DFT results

In3NiPd(11-20) (space group P-3m1), 8.9 Å film by rMS-RPBEl (remark: doubtful: it includes the strain energy of another functional's geometry) => γ_surf 0.9 J m⁻²
HgSbAs(11-20) (space group P3m1), 4.0 Å film by DFT-PBEsol => γ_surf 0.3 J m⁻²
ZnBa2(110) (space group I4/mmm), 5.7 Å film by DFT-r2SCAN => γ_surf 0.4 J m⁻²
Fe4Pt4Ni (space group I4/mmm), (110) surface, 11.4 Å film by DFT-r2SCAN (remark: doubtful: it includes the strain energy of another functional's geometry) => γ_surf 2.2 J m⁻²
HfZr2 (space group P6/mmm), (10-10) surface, 8.6 Å film by HISS (remark: doubtful: it includes the strain energy of another functional's geometry) => γ_surf 2.3 J m⁻²
CoNi5Cu4 (space group P4/mmm), (110) surface, 7.0 Å film by EAM (force field) => γ_surf 1.7 J m⁻²
Rb2AsOF5(100) (space group I4mm), 5.9 Å film by DFT-PBEsol => γ_surf 0.1 J m⁻²
RuPt4Pd (space group P4/mmm), (110) surface, 5.8 Å film by MS-B86bl (remark: doubtful: it includes the strain energy of another functional's geometry) => γ_surf 2.3 J m⁻²
SnInZn(110) (space group F-43m), 9.3 Å film by DFT-PBEsol => γ_surf 0.5 J m⁻²
IrYCa(110) (space group F-43m), 16.6 Å film by vdW-DF-cx (remark: doubtful: it includes the strain energy of another functional's geometry) => γ_surf 1.2 J m⁻²
Ni2Fe3Mn2(100) (space group C2/m), 9.9 Å film by PET-OMat-S (machine-learned potential) (remark: not the ground state) => γ_surf 2.4 J m⁻²
α′-InAg3(111), 7.2 Å film by sX-LDA (remark: doubtful: it includes the strain energy of another functional's geometry) => γ_surf 0.7 J m⁻²
ordered Ga0.4Al0.6Sb(100) (space group I-4m2), 6.5 Å film by PET-MAD-S 1.6 (machine-learned potential) => γ_surf 0.6 J m⁻²
aluminum vanadate(110) (space group Cmcm), 13.6 Å film by DFT-r2SCAN => γ_surf 1.5 J m⁻²
Ga2Zn3Ag3(010) (space group C2/m), 8.5 Å film by PET-OMAD-S (machine-learned potential) => γ_surf 1.0 J m⁻²
antiferroelectric potassium cyanide(001), 21.1 Å film by DFT (LDA) => γ_surf 0.5 J m⁻²
ZrHf2N(110) (space group Pnna), 9.4 Å film by r2SCAN+SOC (remark: doubtful: it includes the strain energy of another functional's geometry) => γ_surf 2.2 J m⁻²
Al2CuNi3Hf2(11-20) (space group P3m1), 6.1 Å film by HSE12s (remark: doubtful: it includes the strain energy of another functional's geometry) => γ_surf 2.2 J m⁻²
CuRhCa3(001) (space group Pmmn), 6.5 Å film by GAM => γ_surf 0.6 J m⁻²
KLiMgO2 (space group C2/m), (100) surface, 9.3 Å film by DFT-r2SCAN => γ_surf 0.8 J m⁻²
ThAu2In (space group Fm-3m), (110) surface, 5.0 Å film by DFT-HSE06 (remark: doubtful: it includes the strain energy of another functional's geometry) => γ_surf 1.0 J m⁻²
Sc2BaAs2(101) (space group I4/mmm), 8.3 Å film by DFT-r2SCAN => γ_surf 0.9 J m⁻²
Al2Ga2NP3(010) (space group Cm), 9.1 Å film by WC (remark: doubtful: it includes the strain energy of another functional's geometry) => γ_surf 0.8 J m⁻²
AlNiYb(10-10) (space group P-62m), 5.7 Å film by DFT-HSE06 (remark: doubtful: it includes the strain energy of another functional's geometry) => γ_surf 1.0 J m⁻²